Calculated properties

The (023) surface of BMn3 (Cmcm) was studied in r²SCAN, where its surface energy per unit area equals 2.3 J/m2.

The (11-20) surface of O3TaTi2 (P-62m) was studied in r²SCAN, where its surface energy per unit area equals 1.4 J/m2.

The (112) surface of AlCaRh (Pnma) was studied in r²SCAN, where its surface energy per unit area equals 1.1 J/m2.

The (101) surface of BNZr4 (P-4m2) was studied in r²SCAN, where its surface energy per unit area equals 2.0 J/m2.

The (101) surface of BaPd2Sn (Pnma) was studied in r²SCAN, where its surface energy per unit area equals 0.7 J/m2.

The (010) surface of Cs6O4Ta (C2221) was studied in r2SCAN+rVV10 (remark: perhaps lowered by a distortion), where its surface energy per unit area equals 0.1 J/m2.

The (301) surface of BHf3N (Pnma) was studied in r²SCAN, where its surface energy per unit area equals 2.5 J/m2.

The (001) surface of AsRb3Se4 (Pnma) was studied in r²SCAN, where its surface energy per unit area equals 0.2 J/m2.

The (100) surface of CsFPb26Se26 (Fm-3m) was studied in r²SCAN, where its surface energy per unit area equals 0.2 J/m2.

Within r²SCAN, the (110) surface of N3O2Ti8 (C2/m) is found to have a surface energy per unit area of 2.1 J/m2.

The (101) surface of LaSn (Cmcm) was studied in r²SCAN, where its surface energy per unit area equals 0.8 J/m2.

The (3-1-21) surface of Ru7ScTi6 (R-3) was studied in r²SCAN, where its surface energy per unit area equals 2.9 J/m2.